Task: estimate the r2SCAN meta-GGA result for a neutral vacancy on the Sc sublattice in LaScCCl2 [#11] (Sc-rich).
Answer: defect formation energy 6.02 eV

Task: estimate the r²SCAN+D4 result for a (011) slab of (C16H17ONSe)(C16H17O2N) [#1].
Answer: surface energy 0.09 J/m²

Task: estimate the r2SCAN meta-GGA result for Mo3MnSi8 [C2/m].
Answer: bulk modulus 204 GPa

Task: estimate the r²SCAN+rVV10 result for a (110) slab of Sr2Pt [#225].
Answer: work function 2.63 eV

Q: What does r2SCAN meta-GGA give for Ca4UON4 [#87] (face: (0 0 1))?
A: The mean surface energy of the equilibrium shape is 0.97 J/m², the share of the equilibrium shape on its main form of face is 47 %, the flatness of the equilibrium shape is 1.26, the elongation of the equilibrium shape is 1, the sphericity of the equilibrium shape is 0.83 and the formation energy of a 5 nm particle is -1.704 eV per atom.

Task: estimate the r2SCAN meta-GGA result for LaCu6Ti8O24 [#200].
Answer: energy of formation -2.52 eV per atom

Q: What does r²SCAN+rVV10 give for ordered In0.5Ga0.5S [#140]?
A: The density is 4.60 g/cm³, the cohesive energy is 3.68 eV/atom and the states at Fermi level is 0.024 per eV per atom.

Task: estimate the HSE06 hybrid DFT result for holmium digallide [#191] (remark: 4f levels left out).
Answer: calculated band gap 0.00 eV

Task: estimate the r2SCAN meta-GGA result for ScNiAs [#216] (elements: As and Ni) (remark: another defect is cheaper).
Answer: energy of the cheapest swap of As and Ni 7.41 eV

Task: estimate the DFT (PBEsol) result for BaGe2 [P4332].
Answer: shear modulus 26 GPa and Young's modulus 66 GPa

Task: estimate the r2SCAN meta-GGA result for a (001) slab of α-Sr2VO4 [#139].
Answer: adsorption energy of whole H2O in r2SCAN -0.82 eV

Q: What does r²SCAN+rVV10 give for Ag3VS4 [#31]?
A: The shear modulus is 8 GPa and the Young's modulus is 24 GPa.

Q: What does PBE0 give for BeSi4O9 [#37]?
A: The calculated band gap is 8.29 eV.

Q: What does HSE06 hybrid DFT give for scandium aluminate [#161]?
A: The energy of formation is -3.39 eV per atom.

Q: What does r2SCAN meta-GGA give for Lu2Bi2Hf3O12 [P-1]?
A: The bulk modulus is 167 GPa.

Q: What does r2SCAN meta-GGA give for claudetite II (arsenic trioxide)?
A: The static permittivity is 6.6.
When As2O3 (senarmontite type, Fd-3m) is measured, the static permittivity is 3.3.

Q: What does r²SCANh give for Cu2Ti5O11 [P-1]?
A: The calculated least direct gap is 2.08 eV, the density is 3.89 g/cm³ and the energy above competing phases is 59 meV/atom.

Q: What does r²SCAN+rVV10 give for RbSbO3 [Pnn2]?
A: The volume is 15.2 Å³ per atom.

Q: What does DD-RSH-CAM give for Li3AlP2 [#64]?
A: The calculated band gap is 2.53 eV.
Experiment gives it a band gap of 2.75 eV (orthorhombic, approximate value).

Q: What does r²SCAN+rVV10 give for KBa3Ga5Se10Cl2 [#1]?
A: The energy of formation is -1.49 eV per atom.

Task: estimate the a learned potential, on slabs that it relaxed and DFT didn't result for SrBi2O4 [#12].
Answer: mean surface energy of the equilibrium shape, from slabs that a learned potential relaxed and DFT didn't 0.28 J/m², share of the equilibrium shape on its main form of face, from slabs that a learned potential relaxed and DFT didn't 57 %, flatness of the equilibrium shape, from slabs that a learned potential relaxed and DFT didn't 2.46, elongation of the equilibrium shape, from slabs that a learned potential relaxed and DFT didn't 1.56 and sphericity of the equilibrium shape, from slabs that a learned potential relaxed and DFT didn't 0.74

Task: estimate the r²SCAN+rVV10 result for Ag4SbTe [#160].
Answer: energy of formation 0.05 eV per atom

Q: What does r2SCAN meta-GGA give for Zr4NbC5 [I4/m]?
A: The bulk modulus is 247 GPa.

Q: What does r2SCAN meta-GGA give for Ta35MoN18 [#8]?
A: The bulk modulus is 301 GPa.

Task: estimate the r2SCAN meta-GGA result for Sc2TeSe2 [#43].
Answer: electronic permittivity by r2SCAN 9.79

Task: estimate the r²SCAN+rVV10 result for KBaZnAlTe4 [I222].
Answer: volume 31.2 Å³ per atom

Q: What does r2SCAN meta-GGA give for Y13Hf16N30 [#164]?
A: The shear modulus is 150 GPa and the Young's modulus is 368 GPa.

Q: What does r2SCAN meta-GGA give for KNa3Nb2SbAsO12 [#12]?
A: The bulk modulus is 129 GPa.

Task: estimate the r2SCAN meta-GGA result for ZnGe3O7 [#2].
Answer: volume 9.6 Å³ per atom

Q: What does RPBE give for a (103) slab of ThNi2Ge2 [#139]?
A: The adsorption energy of whole N2 in RPBE is -0.15 eV.

Q: What does r2SCAN meta-GGA give for LuCdZn2As3 [#164]?
A: The volume is 22.1 Å³ per atom.

Task: estimate the r2SCAN meta-GGA result for L12 Pd3Au.
Answer: density 13.74 g/cm³, energy above competing phases -1 meV/atom, cohesive energy 3.97 eV/atom and states at Fermi level 1.01 per eV per atom